Simulation summary

With PBEsol + Boltzmann transport with a constant mean free path, we obtain for cobalt monoboride [No. 62] (r2SCAN-relaxed structure, b < c < a) (remark: the same calculation in r2SCAN missed its lab check; it has a gap, or nearly one, in some functional, so may be no metal) an ordinary low-field Hall coefficient RH for B ∥ a at 295 K (negative for electrons) of 0.530 ×10⁻¹⁰ m³/C, an ordinary RH at 295 K (H ∥ b, low-field limit, negative if electron-like) of -26.2 ×10⁻¹⁰ m³/C, a normal Hall coefficient at 295 K in a weak magnetic field parallel to c (negative for n-type conduction) of 32.3 ×10⁻¹⁰ m³/C and a low-field ordinary Hall constant at 295 K, averaged over field directions (positive if hole-like) of 2.24 ×10⁻¹⁰ m³/C. Calculations on the band of the Mo-O stretch of O bonded to Al and Mo (mixed with the Al-O stretch of O bonded to Al and Mo; one mode per cell) at the reacting site after the step MoO2Cl2 → MoO2Cl* + Cl* on bare AlN(10-10) (A_cell = 0.9 nm²) with rev-vdW-DF2 (remark: the product may have lower forms) yield an ω_harm of 772 1/cm. Calculations on the HF-aided aqueous reaction of water with the SiO₂ model cluster SiF₃-OSiH₃ that breaks the Si–O bond (1 M etchant, 3 more waters treated explicitly, associative channel) with PBE0-D3(BJ)/SMD//B3LYP-D4 (remark: this method missed its lab check; the change with temperature is unreliable) yield a log10 of the pseudo-first-order Eyring rate constant per bond in s⁻¹ at 80 °C and 1 mol/L etchant of 4.5. With RPBE on r²SCAN geometries, we obtain for Ga on Au's site at the top of the slip by 1/6[11-2] on (111) in Au [Fm-3m] (remark: not checked against measurements) a segregation energy at the site closest to the fault plane (negative = bound) of -0.038 eV. Calculations on an H atom (neighbours Zn at 1.73 Å (which has 3 O), In at 1.97 Å (5 O); nearest O at 2.78 and 2.81 Å) at an O vacancy holding one H (charge -1; as H on metal; the missing O was bonded to 1 In, 2 Ga and 1 Zn; nearest metals Zn at 1.8 Å, In at 2.2 Å, Ga at 2.4 Å, Ga at 3.1 Å and Zn at 3.4 Å) in In-Ga-Zn oxide (amorphous, 1:2:1 metal atomic ratio) with HSE06 on r²SCAN geometries (remark: such values missed their lab check, which had only other elements; a learned potential made the glass; it may ionize in a larger cell; metals trap two of the electrons, and in HSE06 such forms are almost never as stable as charge +1) yield a ²H quadrupolar coupling constant (C_Q) of 0.053 MHz and an asymmetry parameter of the nuclear quadrupole interaction of 0.27. Calculations on the gas-phase dissociation IrH(CO)2 → IrH(CO) + CO with CCSD(T)//ωB97X-D3(BJ) (remark: not checked against measurements) yield a dissociation energy at 0 K of 1.96 eV. Calculations on a vacancy of Zr in monoclinic ZrO2 [P21/c] (net spin 0 μB at charge -2 and 1 μB at charge -3, in a metastable form at charge -2) with HSE06 (remark: one charge is never the lowest (negative U)) yield an E(2-/3-) - E_VBM of 1.88 eV and an E_CBM - E(2-/3-) of 3.41 eV. Calculations on Ti at the Ru(0001)/TiN(111) coincidence interface with N-terminated TiN (1 solute per 1.01 nm², 16:13 surface unit cell match, twist angle 13.9°, TiN strain 0.3% and 0.3%) with r2SCAN (remark: this method missed its lab check; an idealized interface, with no sites tried inside the TiN) yield an effect of solute on work of separation, per solute atom, Rice-Wang (positive = cohesion-enhancing, negative = embrittling), Ru-side fracture surface carrying the solute of 1.62 eV and a change in work of separation per unit area (solute on the Ru fracture surface) of 0.26 J m-2. With LC-ωPBE-D3(BJ)/SMD//B3LYP-D4 with no outer waters, we obtain for the aqueous half-reaction [MoO2F3(H2O)]⁻ + H⁺ + e⁻ ⇌ [MoOF3(OH)(H2O)]⁻ (remark: the same calculation in ωB97M-V/SMD missed its lab check; the method's mean absolute error on like measurements is 0.44 V) a standard redox potential (vs. SHE) of 0.43 V. With r²SCAN+rVV10, we obtain for one Pd atom adsorbed on 2% biaxially tensile-strained free-standing monolayer h-BN with a single B vacancy (adsorbed state, relaxed) (remark: this method missed its lab check) a vertical distance from the sheet midplane of 1.13 Å. With rev-vdW-DF2 on r²SCAN+rVV10 geometries, we obtain for Ni single atom + 2 V_S (adjacent, both top layer) in free-standing 1H-MoS₂ monolayer (remark: the same calculation in r2SCAN+rVV10 missed its lab check) an E_sheet + E_free atom − E_sheet+atom at the most stable site of 4.39 eV and an energy at the most stable site relative to an adatom on the pristine sheet of -0.97 eV. Calculations on (cyclopentadienyl)tris(dimethylamido)hafnium adsorbed on a full inhibitor layer of benzenethiol (bound by PhSH → C6H5* + S* + ½ H2; 1.9 per nm²), less one molecule per cell, on clean Ru(0001) surface (surface cell area 1.57 nm², p = 10 Pa) with transition-state theory on rev-vdW-DF2//r²SCAN+rVV10 (remark: not checked against measurements; with estimated vibrations) yield a log10 of the equilibrium site occupancy (fraction of sites) by the intact molecule at 250 °C, neglecting reactions of -1.2. Calculations on the reaction O-H* + Ru(dmpd)2 → O-Ru(dmpd)* + Hdmpd (Ru(dmpd)2 = bis(2,4-dimethylpentadienyl)ruthenium) at a full inhibitor layer of acetic acid (bound by AcOH + OH* → C2H3O2* + H2O; 0.7 per nm²) on methylated amorphous SiO₂ as a model for SiOCH, with 2.8 Si–CH₃ nm⁻² and 1.4 OH nm⁻² (surface cell area 1.45 nm², p = 10 Pa) with transition-state theory on HSE06-D3(BJ)//r²SCAN+rVV10 (remark: not checked against measurements; a higher saddle may lie on the way; from a constrained structure, not a true saddle; one patch of a glass that a learned potential made; the slab may have a lower form; the true top may be higher; with estimated vibrations) yield an Arrhenius activation energy referenced to the adsorbed state at 250 °C of 2.69 eV, a log10 of the surface reaction rate constant relative to the adsorbed state, k in s⁻¹, T = 250 °C of -11.5, a log10 of the back-reaction rate constant in s⁻¹ at 250 °C of 12.4 and a log10 of the reaction probability per surface collision at 250 °C of -24.6. With LC-ωPBE-D3(BJ)/SMD//B3LYP-D4, we obtain for the aqueous cleavage of the Si-N bond of Si(NH2)2-NH in the ring Si(NH2)2NH(SiH2NH)2 (a cluster model of silicon nitride) by acid hydrolysis with H3O⁺ (3 further explicit waters, etchant at 1 mol/L, associative path) (remark: this method missed its lab check) a free energy of the pre-reaction complex with respect to the isolated reactants at 25 °C of -24.3 kJ/mol, a G_rel of the 1st TS (forming Si–O bond, 25 °C, zero at separated reactants) of 5.8 kJ/mol, a Gibbs free energy of the first intermediate (adduct) relative to the separated reactants at 25 °C of -11.9 kJ/mol, a free energy at 25 °C of the second activated complex (2 hydrogen transfers) relative to the sum of the individual reactant free energies of 9.6 kJ/mol, a ΔG of the second intermediate vs. separated reactants (adduct, 25 °C) of -17.1 kJ/mol and a TS3 Gibbs energy vs. free reactants (2 H transfers, 25 °C) of 6.2 kJ/mol. Calculations on the reaction Ga-O + H2 → Ga-H + H-O of one molecule with one Ga-O bond in amorphous InGaZnO4 (at one 2.13 Å bond picked for a low transition state, with the attacked Ga bonded to 5 O, and the leaving O to 2 Zn, 1 In and 1 Ga at angles of 93°, 121° and 129° to the bond) with PBE0-D3(BJ) on r²SCAN+rVV10 geometries (remark: the same calculation in r2SCAN+rVV10 missed its lab check on reaction energies; a learned potential made the glass; the search is unsure in glasses with a metal; reducing the cations instead may be far more favourable) yield an energy of reaction from the separated gas molecule and glass, negative when energetically favored of 0.68 eV. Calculations on the polar dissociation of an isolated TiH₄ molecule by electron impact to isomerized TiH₃⁺ and H⁻ with r²SCAN-D4//ωB97X-D3(BJ) (remark: not checked against measurements) yield a 0 K thermochemical threshold energy of 8.96 eV. Calculations on an ordered monolayer of the alcohol C4H10O (R-OH → RO* + H*, R = butyl, H* on a surface anion) on bare anatase TiO2(101) with rev-vdW-DF2 (remark: not checked against measurements; a small difference, which magnifies errors; at one density or more, protons moved, so the layer isn't quite the equation's product) yield a ΔE per added molecule (2.58 → 3.45 molecules/nm², ΔE < 0 favorable) of -1.2 eV and a ΔE per added molecule (3.45 → 5.17 molecules/nm², ΔE < 0 favorable) of -1.0 eV. Calculations on P substituting for S in free-standing monolayer 1T-ZrS₂ with HSE06 (remark: one charge is never the lowest in HSE06 (negative U); such values missed their lab check) yield an E(+/0) - E_VBM of 1.08 eV, a donor ionization energy (+/0) of 0.98 eV, a Fermi-level position of the +1/0 charge-state transition, with the vacuum level as zero of -6.03 eV, an acceptor ionization energy (0/-) of 0.76 eV, an E_CBM - E(0/-) of 1.29 eV and a Fermi-level position of the 0/-1 charge-state transition, with the vacuum level as zero of -6.35 eV. Calculations on gaseous cyclohexene with ωB97M-V//ωB97X-D3(BJ) yield a vertical IP of 8.99 eV and an ionization energy (adiabatic) of 8.63 eV. Calculations on a Bi substitutional on Si in β-silicon nitride (μ_tot(q = -2) = 1 μB, μ_tot(q = -3) = 0 μB) with HSE06 (remark: it has rearranged away from the named sites; one vibration describes it poorly; such barriers missed their lab check, and real ones can be far lower) yield a classical electron trapping barrier from configuration-coordinate potential energy curves, defect charge -2 before capture of 0.05 eV and an electron capture barrier from Marcus theory (initial charge state -2) of 0.06 eV. Calculations on an extra Mo atom in amorphous Nb2O5 (charge +6, Fermi level at mid-gap, mean over cells' lowest sites) with r²SCAN+rVV10 on r²SCAN geometries (remark: not checked against measurements; a learned potential made the glass) yield a heat of solution relative to bulk Mo of -5.19 eV and a formation energy with μ_Mo set to the energy of an isolated Mo atom of -11.18 eV. With ωB97X-D3(BJ), we obtain for gaseous Ge(OH)(Me-amd)⁺ (doublet, cation of: (N,N'-dimethylacetamidinato)(hydroxo)germanium) a Ge-O internuclear distance of 1.745 Å, a center-to-ligand d_min(Ge–N) of 1.908 Å, a longest Ge(center)–N(ligand) distance of 1.915 Å, a bond angle ∠(N–Ge–N) of 69 °, a θ_min(N–Ge–O) of 111 ° and a largest N–Ge–O bond angle of 112 °. With r²SCAN+rVV10, we obtain for Hf(OtBu)4 adsorbed on bare β-Mo2N(001) (molecular adsorption, coverage 0.69 nm⁻²) (remark: the surface is metastable, as it has a lower form) a Bader charge on the adsorbate (net, positive for electron loss) of -0.93 e and a Δφ upon adsorption of -1.56 eV. Calculations on an O atom (neighbours Zn at 1.96 Å (which has 4 O), In at 2.04 Å (5 O), In at 2.15 Å (5 O), In at 2.41 Å (6 O)) in amorphous In-Ga-Zn oxide (In:Ga:Zn = 5:1:3) (defect-free, quenched sample 4, 1 eV broadening, energy scale calibrated to ZnO's measured peak) with r²SCAN with half a core hole (remark: such values missed their lab check; a learned potential made the glass) yield an O K-edge XANES onset energy at σ = 0.25 Mb of 531.23 eV, an O K-edge XAS intensity-weighted average energy (IWAE, 528–548 eV) of 538.48 eV, an energy of the 1st of 2 peaks in the oxygen K-edge X-ray absorption spectrum of 534.0 eV and an E_peak (O K-edge XAS, 2nd of 2 peaks) of 539.6 eV.